Computed values

* Ta2NbMoC3 (Pm): r2SCAN meta-GGA average volume per atom 12.1 Å^3/atom
* triclinic Nb2O8RuW (P-1, No. 2): MACE-MPA-0 (machine-learned potential) average volume per atom 11.0 Å^3/atom
* In3Ga2Te3Se2 (C2/m): DFT (PBE) average volume per atom 27.2 Å^3/atom
* monoclinic BaO3Se (P21/m, No. 11): PET-OMAD-S (machine-learned potential) average volume per atom 17.1 Å^3/atom